DFT results

Compound & System & Theory & Remark & Initial-state O 1s binding energy relative to the average for oxygen in the defect-free film [eV] & O 1s binding energy shift without final-state effects, relative to the same atom in the absence of the defect [eV] \\
\hline
a-InGaZnO4 cooled at a rate of 3 × 10¹² K/s & O atom (bonded to 1 In and 2 Ga; 3.86 Å from the defect) at an O vacancy (charge +2; the missing O was bonded to 1 In, 1 Ga and 1 Zn; nearest metals Zn at 2.3 Å, Zn at 2.8 Å, Ga at 3.0 Å, Ga at 3.0 Å and In at 3.2 Å) & r²SCAN & not checked against measurements; a learned potential made the glass; without the cell's charged background, about 0.2 eV higher per unit of positive charge; with the core hole its sign may differ & 0.38 & 0.12 \\
In2O3 in the amorphous phase & O atom (bonded to 4 In; 3.97 Å from the defect) at an O vacancy holding two H (charge 0; as two H on metals; the missing O was bonded to 4 In; nearest metals In at 1.8 Å, In at 2.4 Å, In at 2.5 Å, In at 3.1 Å and In at 3.7 Å) & r²SCAN & not checked against measurements; a learned potential made the glass; with the core hole its sign may differ & -0.19 & -0.21 \\
a-In–Ga–Zn–O with cation ratio In:Ga:Zn = 3:1:1 & O atom (bonded to 3 In and 1 Ga; 2.77 Å from the defect) at an O vacancy holding one H (charge -1; as H on metal; the missing O was bonded to 2 In and 1 Zn; nearest metals In at 1.6 Å, In at 2.1 Å, In at 2.2 Å, Zn at 2.6 Å and Zn at 3.1 Å) & r²SCAN & not checked against measurements; a learned potential made the glass; it may ionize in a larger cell; metals trap two of the electrons, and in HSE06 such forms are almost never as stable as charge +1; without the cell's charged background, about 0.2 eV higher per unit of positive charge; with the core hole its sign may differ & -0.16 & -0.01 \\
a-In–Ga–Zn–O with cation ratio In:Ga:Zn = 2:1:1 & O atom (bonded to 2 In and 2 Zn; 3.78 Å from the defect) at an O vacancy holding two H (charge 0; as two H on metals; the missing O was bonded to 2 In and 2 Zn; nearest metals Zn at 2.0 Å, In at 2.1 Å, In at 2.2 Å, Zn at 2.5 Å and Zn at 3.4 Å) & r²SCAN & not checked against measurements; a learned potential made the glass; with the core hole its sign may differ & 0.27 & 0.08 \\
a-In–Ga–Zn–O with cation ratio In:Ga:Zn = 1:1:2 & O atom (bonded to 2 In and 1 Zn; 3.17 Å from the defect) at an O vacancy (charge 0; the missing O was bonded to 1 Ga and 2 Zn; nearest metals Ga at 1.5 Å, Zn at 1.6 Å, Zn at 1.7 Å, Zn at 3.2 Å and Ga at 3.3 Å) & r²SCAN & not checked against measurements; a learned potential made the glass; with the core hole its sign may differ & -0.64 & 0.01 \\
a-In–Ga–Zn–O with cation ratio In:Ga:Zn = 2:3:1 & O atom (bonded to 1 In and 2 Ga; 2.50 Å from the defect) at interstitial H (charge -1; as H on metal; nearest metals Ga at 1.8 Å, In at 2.0 Å, Ga at 2.8 Å, Ga at 3.0 Å and Ga at 3.2 Å) & r²SCAN & not checked against measurements; a learned potential made the glass; usually not the lowest form at this charge; without the cell's charged background, about 0.2 eV higher per unit of positive charge; with the core hole its sign may differ & -0.12 & -0.41 \\
a-In–Ga–Zn–O with cation ratio In:Ga:Zn = 4:1:1 & O atom (neighbours Ga at 1.96 Å (which has 5 O), In at 2.19 Å (6 O), In at 2.19 Å (5 O), In at 2.32 Å (7 O); 3.99 Å from the defect) at an O vacancy holding one H (charge -1; as H on metal; the missing O was bonded to 3 In and 1 Zn; nearest metals Ga at 1.7 Å, In at 1.7 Å, In at 2.5 Å, In at 2.9 Å and Zn at 3.2 Å) & r²SCAN & not checked against measurements; a learned potential made the glass; metals trap two of the electrons, and in HSE06 such forms are almost never as stable as charge +1; without the cell's charged background, about 0.2 eV higher per unit of positive charge; with the core hole its sign may differ & -0.42 & -0.53 \\
amorphous indium-zinc oxide (5:1 In:Zn) & O atom (bonded to 2 In and 2 Zn; 4.00 Å from the defect) at an O vacancy (charge +2; the missing O was bonded to 4 In and 1 Zn; nearest metals Zn at 2.2 Å, In at 2.5 Å, In at 2.6 Å, In at 2.7 Å and In at 2.8 Å) & r²SCAN & not checked against measurements; a learned potential made the glass; without the cell's charged background, about 0.2 eV higher per unit of positive charge; with the core hole its sign may differ & -0.04 & 0.03 \\
amorphous gallium-zinc oxide (1:5 Ga:Zn) & O atom (bonded to 1 Ga and 2 Zn; 2.16 Å from the defect) at interstitial H (charge +1; as a hydroxyl; nearest metals Zn at 2.4 Å, Zn at 2.5 Å, Zn at 2.5 Å, Zn at 2.6 Å and Zn at 2.6 Å) & r²SCAN & not checked against measurements; a learned potential made the glass; without the cell's charged background, about 0.2 eV higher per unit of positive charge; with the core hole its sign may differ & -0.23 & 0.26 \\
a-In–Ga–Zn–O with cation ratio In:Ga:Zn = 1:1:4 & O atom (bonded to 1 In and 3 Zn; 2.61 Å from the defect) at interstitial H (charge -1; as a hydroxyl; nearest metals Zn at 2.2 Å, Zn at 2.4 Å, Zn at 2.4 Å, Ga at 2.6 Å and In at 2.9 Å) & r²SCAN & not checked against measurements; a learned potential made the glass; it may ionize in a larger cell; metals trap two of the electrons, and in HSE06 such forms are almost never as stable as charge +1; without the cell's charged background, about 0.2 eV higher per unit of positive charge; with the core hole its sign may differ & -0.26 & -0.01 \\
amorphous In-Ga-Zn oxide (In:Ga:Zn = 2:2:1) & O atom (bonded to 2 In and 1 Ga; to 3 In and 1 Ga without the defect; 3.53 Å from the defect) at interstitial H (charge +1; as a hydroxyl; nearest metals Ga at 2.4 Å, Zn at 2.5 Å, Ga at 2.5 Å, Ga at 2.8 Å and In at 2.9 Å) & r²SCAN & not checked against measurements; a learned potential made the glass; includes a lasting rearrangement of the glass; without the cell's charged background, about 0.2 eV higher per unit of positive charge; with the core hole its sign may differ & -0.67 & -0.29 \\
amorphous In-Ga-Zn oxide (In:Ga:Zn = 1:3:2) & O atom (bonded to 2 Ga and 2 Zn; to 2 Ga and 1 Zn without the defect; 3.13 Å from the defect) at an O vacancy holding one H (charge -1; as H on metal; the missing O was bonded to 1 In, 1 Ga and 1 Zn; nearest metals Zn at 1.8 Å, In at 2.3 Å, Ga at 2.8 Å, Zn at 3.2 Å and Ga at 3.5 Å) & r²SCAN & not checked against measurements; a learned potential made the glass; metals trap two of the electrons, and in HSE06 such forms are almost never as stable as charge +1; includes a lasting rearrangement of the glass; without the cell's charged background, about 0.2 eV higher per unit of positive charge; with the core hole its sign may differ & 0.93 & 0.57 \\
amorphous Ga-Zn oxide (Ga:Zn = 5:1) & O atom (bonded to 3 Ga; 2.86 Å from the defect) at interstitial H (charge -1; as H on metal; nearest metals Ga at 1.6 Å, Ga at 2.1 Å, Ga at 3.0 Å, Ga at 3.1 Å and Zn at 3.3 Å) & r²SCAN & not checked against measurements; a learned potential made the glass; usually not the lowest form at this charge; includes a lasting rearrangement of the glass; without the cell's charged background, about 0.2 eV higher per unit of positive charge; with the core hole its sign may differ & 0.56 & -0.10 \\
a-In–Ga–Zn–O with cation ratio In:Ga:Zn = 2:1:3 & O atom (bonded to 2 In and 1 Zn; to 2 In and 2 Zn without the defect; 3.88 Å from the defect) at interstitial H (charge -1; as a hydroxyl; nearest metals Ga at 2.4 Å, Zn at 2.5 Å, Zn at 2.5 Å, In at 2.5 Å and Zn at 2.6 Å) & r²SCAN & not checked against measurements; a learned potential made the glass; it may ionize in a larger cell; metals trap two of the electrons, and in HSE06 such forms are almost never as stable as charge +1; includes a lasting rearrangement of the glass; without the cell's charged background, about 0.2 eV higher per unit of positive charge; with the core hole its sign may differ & -0.13 & -0.21 \\
amorphous indium-zinc oxide (1:5 In:Zn) & O atom (bonded to 1 In and 3 Zn; 2.93 Å from the defect) at interstitial H (charge -1; as a hydroxyl; nearest metals Zn at 2.3 Å, Zn at 2.4 Å, Zn at 2.4 Å, Zn at 2.5 Å and In at 2.8 Å) & r²SCAN & not checked against measurements; a learned potential made the glass; it may ionize in a larger cell; metals trap two of the electrons, and in HSE06 such forms are almost never as stable as charge +1; without the cell's charged background, about 0.2 eV higher per unit of positive charge; with the core hole its sign may differ & -0.03 & -0.23 \\
a-In–Ga–Zn–O with cation ratio In:Ga:Zn = 3:1:2 & O atom (neighbours Zn at 1.95 Å (which has 5 O), In at 2.05 Å (5 O), In at 2.05 Å (5 O); 2.61 Å from the defect) at an O vacancy holding one H (charge +1; as H on metal; the missing O was bonded to 3 In; nearest metals In at 2.0 Å, In at 2.3 Å, In at 2.5 Å, Zn at 3.6 Å and In at 3.7 Å) & r²SCAN & not checked against measurements; a learned potential made the glass; without the cell's charged background, about 0.2 eV higher per unit of positive charge; with the core hole its sign may differ & -0.76 & -0.67 \\
amorphous indium-zinc oxide (1:1 In:Zn) & O atom (bonded to 4 In; 3.94 Å from the defect) at interstitial H (charge -1; as H on metal; nearest metals In at 1.8 Å, In at 2.0 Å, In at 2.9 Å, In at 2.9 Å and In at 3.0 Å) & r²SCAN & not checked against measurements; a learned potential made the glass; usually not the lowest form at this charge; without the cell's charged background, about 0.2 eV higher per unit of positive charge; with the core hole its sign may differ & 0.22 & 0.00 \\
a-In–Ga–Zn–O with cation ratio In:Ga:Zn = 5:1:6 & O atom (bonded to 3 In and 1 Zn; 3.74 Å from the defect) at an O vacancy holding two H (charge 0; as two H on metals; the missing O was bonded to 1 In and 3 Zn; nearest metals Zn at 1.9 Å, Zn at 1.9 Å, In at 2.1 Å, Zn at 2.2 Å and In at 3.6 Å) & r²SCAN & not checked against measurements; a learned potential made the glass; with the core hole its sign may differ & -0.15 & -0.01 \\
amorphous Ga2O3 & O atom (bonded to 3 Ga; 4.00 Å from the defect) at an O vacancy holding two H (charge +2; as one H on metal and a hydroxyl; the missing O was bonded to 4 Ga; nearest metals Ga at 1.8 Å, Ga at 2.1 Å, Ga at 2.2 Å, Ga at 2.4 Å and Ga at 3.3 Å) & r²SCAN & not checked against measurements; a learned potential made the glass; without the cell's charged background, about 0.2 eV higher per unit of positive charge; with the core hole its sign may differ & 0.37 & -0.01 \\
amorphous In-Ga oxide (In:Ga = 3:1) & O atom (bonded to 3 In; 2.73 Å from the defect) at an O vacancy holding two H (charge +2; as one H on metal and a hydroxyl; the missing O was bonded to 3 In; nearest metals In at 1.8 Å, In at 2.2 Å, In at 2.3 Å, In at 3.7 Å and In at 3.7 Å) & r²SCAN & not checked against measurements; a learned potential made the glass; without the cell's charged background, about 0.2 eV higher per unit of positive charge; with the core hole its sign may differ & 0.16 & 0.33 \\
amorphous indium-zinc oxide (1:3 In:Zn) & O atom (bonded to 1 In and 3 Zn; 1.89 Å from the defect) at an O vacancy (charge +2; the missing O was bonded to 1 In and 3 Zn; nearest metals Zn at 2.0 Å, Zn at 2.3 Å, In at 2.6 Å, Zn at 2.7 Å and Zn at 3.3 Å) & r²SCAN & not checked against measurements; a learned potential made the glass; without the cell's charged background, about 0.2 eV higher per unit of positive charge; with the core hole its sign may differ & 0.31 & 0.11 \\
a-In–Ga–Zn–O with cation ratio In:Ga:Zn = 3:2:1 & O atom (bonded to 2 Ga and 1 Zn; 2.79 Å from the defect) at interstitial H (charge +1; as a hydroxyl; nearest metals Ga at 2.4 Å, In at 2.6 Å, Zn at 2.6 Å, Ga at 2.8 Å and In at 3.1 Å) & r²SCAN & not checked against measurements; a learned potential made the glass; without the cell's charged background, about 0.2 eV higher per unit of positive charge; with the core hole its sign may differ & -0.32 & 0.10 \\
amorphous indium-gallium oxide (1:1 In:Ga) & O atom (bonded to 2 In and 1 Ga; 3.34 Å from the defect) at an O vacancy (charge +2; the missing O was bonded to 2 In and 1 Ga; nearest metals In at 2.1 Å, In at 2.4 Å, Ga at 2.6 Å, Ga at 3.6 Å and In at 3.7 Å) & r²SCAN & not checked against measurements; a learned potential made the glass; includes a lasting rearrangement of the glass; without the cell's charged background, about 0.2 eV higher per unit of positive charge; with the core hole its sign may differ & -0.27 & -0.38 \\
amorphous In-Ga-Zn oxide (In:Ga:Zn = 2:1:2) & O atom (bonded to 2 In and 2 Zn; 3.14 Å from the defect) at interstitial H (charge -1; as a hydroxyl; nearest metals Zn at 2.5 Å, In at 2.7 Å, Ga at 2.7 Å, Ga at 2.9 Å and Ga at 3.0 Å) & r²SCAN & not checked against measurements; a learned potential made the glass; it may ionize in a larger cell; metals trap two of the electrons, and in HSE06 such forms are almost never as stable as charge +1; includes a lasting rearrangement of the glass; without the cell's charged background, about 0.2 eV higher per unit of positive charge; with the core hole its sign may differ & -0.29 & -0.38 \\
amorphous In-Ga-Zn oxide (In:Ga:Zn = 4:2:3) & O atom (neighbours In at 2.01 Å (which has 5 O), In at 2.12 Å (6 O), In at 2.20 Å (5 O); 2.64 Å from the defect) at an O vacancy holding one H (charge -1; as H on metal; the missing O was bonded to 2 In and 1 Ga; nearest metals In at 1.9 Å, In at 2.1 Å, Ga at 2.9 Å, In at 3.1 Å and Ga at 3.2 Å) & r²SCAN & not checked against measurements; a learned potential made the glass; it may ionize in a larger cell; metals trap two of the electrons, and in HSE06 such forms are almost never as stable as charge +1; includes a lasting rearrangement of the glass; without the cell's charged background, about 0.2 eV higher per unit of positive charge; with the core hole its sign may differ & -0.54 & -0.80 \\
a-In–Ga–Zn–O with cation ratio In:Ga:Zn = 1:4:1 & O atom (bonded to 1 In and 2 Ga; 3.56 Å from the defect) at an O vacancy holding two H (charge +2; as one H on metal and a hydroxyl; the missing O was bonded to 3 Ga; nearest metals Ga at 1.8 Å, Ga at 2.4 Å, Ga at 2.8 Å, Ga at 2.9 Å and Ga at 3.1 Å) & r²SCAN & not checked against measurements; a learned potential made the glass; without the cell's charged background, about 0.2 eV higher per unit of positive charge; with the core hole its sign may differ & 0.51 & 0.09 \\
a-In–Ga–Zn–O with cation ratio In:Ga:Zn = 10:1:1 & O atom (bonded to 3 In; 3.83 Å from the defect) at interstitial H (charge -1; as a hydroxyl; nearest metals Ga at 2.4 Å, In at 2.8 Å, In at 3.0 Å, In at 3.1 Å and In at 3.1 Å) & r²SCAN & not checked against measurements; a learned potential made the glass; metals trap two of the electrons, and in HSE06 such forms are almost never as stable as charge +1; includes a lasting rearrangement of the glass; without the cell's charged background, about 0.2 eV higher per unit of positive charge; with the core hole its sign may differ & -0.22 & 0.07 \\
amorphous indium-zinc oxide (1:2 In:Zn) & O atom (bonded to 4 In; 3.02 Å from the defect) at an O vacancy holding one H (charge -1; as H on metal; the missing O was bonded to 1 In and 3 Zn; nearest metals In at 1.9 Å, Zn at 1.9 Å, Zn at 2.3 Å, Zn at 2.4 Å and Zn at 3.6 Å) & r²SCAN & not checked against measurements; a learned potential made the glass; it may ionize in a larger cell; metals trap two of the electrons, and in HSE06 such forms are almost never as stable as charge +1; without the cell's charged background, about 0.2 eV higher per unit of positive charge; with the core hole its sign may differ & -0.01 & -0.15 \\
a-In–Ga–Zn–O with cation ratio In:Ga:Zn = 1:2:1 & O atom (bonded to 3 Ga; to 1 In and 2 Ga without the defect; 2.85 Å from the defect) at interstitial H (charge -1; as a hydroxyl; nearest metals Zn at 2.3 Å, Ga at 2.4 Å, Zn at 2.9 Å, In at 2.9 Å and Ga at 3.0 Å) & r²SCAN & not checked against measurements; a learned potential made the glass; metals trap two of the electrons, and in HSE06 such forms are almost never as stable as charge +1; includes a lasting rearrangement of the glass; without the cell's charged background, about 0.2 eV higher per unit of positive charge; with the core hole its sign may differ & -0.28 & 0.07 \\
a-In–Ga–Zn–O with cation ratio In:Ga:Zn = 5:1:3 & O atom (bonded to 1 In, 1 Ga and 2 Zn; 3.24 Å from the defect) at interstitial H (charge -1; as H on metal; nearest metals Zn at 1.7 Å, Zn at 1.8 Å, Zn at 1.9 Å, In at 3.3 Å and In at 3.3 Å) & r²SCAN & not checked against measurements; a learned potential made the glass; usually not the lowest form at this charge; without the cell's charged background, about 0.2 eV higher per unit of positive charge; with the core hole its sign may differ & 0.49 & 0.08 \\
amorphous indium-gallium oxide (2:1 In:Ga) & O atom (bonded to 2 In and 1 Ga; 3.82 Å from the defect) at an O vacancy (charge 0; the missing O was bonded to 1 In and 2 Ga; nearest metals In at 1.7 Å, Ga at 1.8 Å, Ga at 2.5 Å, Ga at 3.3 Å and In at 3.4 Å) & r²SCAN & not checked against measurements; a learned potential made the glass; includes a lasting rearrangement of the glass; with the core hole its sign may differ & -0.23 & -0.14 \\